* F at the asymmetric 52.2° grain boundary (3 -4 0)/(2 -11 10) (Σ75) in fcc Ir, lowest arrangement found, 3.61 solute atoms per nm²: DFT (r2SCAN) (remark: not checked against measurements; the solute changed the boundary's structure) average segregation energy per solute atom (reference: most stable site in bulk Ir, negative if bound) -2.79 eV